Q: What does PBEsol on HSE06 geometries give for Al on the In site in c-In2O3 (charge +1, spin 1/2, on the In site with 6 O at a mean 2.19 Å, about C2 symmetry, nucleus: In with 6 O at 2.16 to 2.33 Å, 2.33 Å from the atom with the most spin, mean of 2 alike) (remark: the isotropic part lacks core polarization)?
A: The A_iso(¹¹⁵In) is -37.8 MHz and the axial hyperfine parameter b for indium-115 (with A∥ = a + 2b) is -1.30 MHz.

Q: What does HSE06 give for Sn on Ga's site next to interstitial O in InGaZnO4 (space group P2/m) (Ga and Zn ordered in rows, charge 0, spin 1/2, about C1 symmetry, nucleus: In with 6 O at 2.14 to 2.22 Å, 4.04 Å from the atom with the most spin) (remark: this charge is never the stable one; the isotropic part lacks core polarization)?
A: The A_iso(¹¹⁵In) is -20.1 MHz and the axial hyperfine parameter b for indium-115 (with A∥ = a + 2b) is 1.50 MHz.